First-principles data

crystal, case, functional, remark, activation barrier (from the adsorbed state) [eV], transition-state energy (relative to the separated reactants) [eV], reverse barrier (from the adsorbed products) [eV], "overall barrier (largest rise from any state to a later one, desorption included) [eV]"
"NH₂/H-terminated GaN(101̄0) (one NH₂ per surface Ga, one H per surface N)", "reaction N-GaMe2* + N2H4 → N-GaMe(NHNH2)* + CH4 (co-reactant's ligand exchange; following N-H* + GaMe3 → N-GaMe2* + CH4; the grafted Ga is bonded to one N and one NH2 of the surface), lateral cell size 0.99 nm²", RPBE//r2SCAN+rVV10, r2SCAN+rVV10 missed its lab check on barriers, 1.72, 1.83, 2.22, 1.83